Simulation summary

Calculations on the Pt4Au(100) surface (I4/m) (film 9.4 angstroms in thickness) with optPBE-vdW yield a WF of 5.57 eV.
With r2SCAN+SOC, we obtain for Pt (I4/mmm) a N(E) within ~0.4 eV of EF of 1.032 states/eV per atom.
Calculations on a neutral Ir-on-Sc antisite (next to 4 Al, 4 Ir and 6 Sc) in Sc4IrAl3 (Pmmm) (relative to the pure elements, supercell of 32 atoms) with PBEsol yield a defect formation enthalpy ΔHf of 0.74 eV.
Calculations on the (100) surface of CdHg4STe4 (Imm2) (9.0 Å film) with HSE12s yield an electron affinity χ of 4.14 eV.
Calculations on the Ti4MoN4(001) surface (I4/m) (film 8.4 angstroms in thickness) with PET-OMat-S (machine-learned potential) yield a surface energy σ of 1.34 J m-2.
With BEEF-vdW, we obtain for a sheet of CuC4N2H4Cl2 (C2/m) (2-layer slab) a net spin moment of 0.08 μB per atom.
Calculations on O replacing S (3-fold site) in Ir3S8 (R-3) (on 1 of 24 sublattice sites) with LDA yield a N(E) within ~0.4 eV of EF of 0.253 states/eV per atom.
Calculations on the NbRu5Al4(110) surface (P4/mmm) (film 4.3 angstroms in thickness) with r2SCAN yield a N(E) within ~0.2 eV of EF of 1.200 states/eV per atom.
Calculations on Cl substituting for Se in a sheet of Mg2SeI2 (1 in 9) with PBEsol yield a WF of 3.50 eV.
Calculations on Zn substituting for Ni in ScNi4Au (F-43m) (25% Zn) with HSE06 yield a N(E) within ~0.4 eV of EF of 0.395 states/eV per atom.
Calculations on Cu replacing Zn in HfZnAl2 (P4/mmm) (on 1 of 8 sublattice sites) with WC yield a N(E) within ~0.4 eV of EF of 0.266 states/eV per atom.
Calculations on the Pd2CuSn4(10-11) surface (R-3m) (film 11.0 angstroms in thickness) with HSEsol yield a WF of 4.47 eV.
Calculations on Zr replacing Nb in a sheet of NbTe3 (on 1 of 8 sublattice sites) with r2SCAN yield a N(E) within ~0.4 eV of EF of 0.407 states/eV per atom.
With MS1, we obtain for the YAuSi(11-20) surface (P-6m2) (film 6.4 angstroms in thickness) a WF of 4.10 eV.
Calculations on ordered Ga0.5Al0.5Te0.125Se0.875 (P3m1) with r2SCAN+D3(BJ) yield a lattice constant a of 3.791 Å and a c-axis lattice parameter of 32.68 Å.
With r2SCAN, we obtain for Au4Sn3 (I-43d) a lattice constant a of 8.435 Å.
With DSH, we obtain for S replacing O (5-fold site) in orthorhombic CaTiO3 (Pnma) (on 1 of 24 sublattice sites) a theoretical largest Eg near the Fermi energy of 4.295 eV and a theoretical HOMO-LUMO energy gap ΔEHL of 4.295 eV. As measured, undoped CaTiO3 (Pnma) has a band gap of 3.49 eV.
Calculations on S replacing O (next to 1 Te) in Bi6TeO12 (R-3) (on 1 of 24 sublattice sites) with PBEsol yield a substitution energy E_sub of 2.47 eV.
With DD-r2SCANH, we obtain for a neutral P-on-Al antisite (next to 1 As and 3 P) in Ga3Al3P4As2 (Cm) (36-atom simulation cell) a theoretical largest Eg near the Fermi energy of 0.890 eV and a theoretical HOMO-LUMO energy gap ΔEHL of 0.890 eV.
Calculations on AgAl4 (C2/m) with MS0 yield a N(E) within ~0.4 eV of EF of 0.356 states/eV per atom.
Calculations on Pd replacing Co in PuCo2 (Fd-3m) (on 1 of 16 sublattice sites) with LDA (remark: doubtful) yield a N(E) within ~0.4 eV of EF of 2.343 states/eV per atom, a DOS spin polarization near EF of 70.78 %, a total spin moment ms of the cell of 27.55 μ_B and a largest atomic spin magnetic moment of 4.405 μ_B.
With SG4, we obtain for the ZnGaAsS(11-20) surface (R3m) (film 5.9 angstroms in thickness) (remark: doubtful: it includes the strain energy of another functional's geometry) a surface energy σ of 0.57 J m-2.
Calculations on the MgPt2Al(100) surface (I4/mmm) (film 8.2 angstroms in thickness) with HSE03+SOC yield a theoretical band gap of 0.00 eV.
Calculations on the (001) surface of scheelite-type CsTcO4 (I41/a) (13.9 Å film) with PBEsol yield an E_vac − E_VBM of 7.39 eV.